DFT results

r2SCAN+rVV10 gives RbCdAs (Pnma) a calculated density of 5.63 g/cc, an E_hull (compound itself excluded from the hull) of 41 meV atom⁻¹ and an atomisation energy per atom of 2.24 eV per atom.